Calculated properties

α-MoB2 (space group P6/mmm), Pd substituting for Mo, 4.17% Pd by HSE12 -> density of states N(E) averaged over approximately EF ± 0.4 eV 0.272 states/eV per atom
Li4SrBi2 (space group R-3m) by HSE06 hybrid DFT -> V/N 24.4 Å3/atom